When a fluorine atom occupying an oxygen lattice site complexed with interstitial hydrogen (F_O–H_i) in m-HfO2 (ground-state structure at each charge state q) is calculated with r2SCAN (remark: the pair may not be bound; not checked against measurements), the transition level (+2/0) above Ev is 2.95 eV, the pressure derivative of the (+2/0) level position above the valence-band maximum is 5 meV/GPa and the pressure coefficient of the energy separation from the (+2/0) level up to the CBM is 0 meV/GPa.